AM05 gives a (11-20) slab of SrCaNiZn [R3m, rhombohedral] (6.3 Å thick film) a calculated band gap of 0.00 eV.
HSE06 hybrid DFT gives a (100) slab of GaBi2 [I4/mmm, tetragonal] (9.3 Å thick film) a calculated band gap of 0.00 eV.
r2SCAN+rVV10 gives a sheet of Nb3Te2 [I4/mmm] (2 layers) a calculated band gap of 0.00 eV.
HSE06 hybrid DFT predicts that a (110) slab of CoPt2Ni [Pmm2, orthorhombic] (6.5 Å thick film) has a calculated band gap of 0.00 eV.
DFT (PBEsol) predicts that the (100) surface of CaAl2Te4 [I422] (8.0 Å film) has a calculated band gap of 1.96 eV.
r2SCAN+D3(BJ) predicts that a two-dimensional (2D) nanosheet of PtS2Cl2 [C2/m, monoclinic] (1-layer slab) has a calculated band gap of 0.89 eV.
HSE06+D3(BJ) predicts that a two-dimensional (2D) nanosheet of HfTaTi2Se8 [C2/m, monoclinic] (1-layer slab) has a calculated band gap of 0.00 eV.
HSE06 hybrid DFT predicts that a (010) slab of Fe2CoNi3 [Cmmm, orthorhombic] (20.9 Å thick film) has a calculated band gap of 0.00 eV.
HSE06 hybrid DFT predicts that Sn4Si3C [Cm, monoclinic] has a calculated band gap of 0.00 eV.
HSE06 hybrid DFT gives a (010) slab of Ni5Ge [Cmmm, orthorhombic] (20.7 Å thick film) a calculated band gap of 0.00 eV.
HSE06 hybrid DFT predicts that the (100) surface of W3Mo [P4/nmm] (7.9 Å film) has a calculated band gap of 0.00 eV.
SOGGA predicts that a (010) slab of Mo2Co3Si4 [Imm2, orthorhombic] (5.8 Å thick film) has a calculated band gap of 0.00 eV.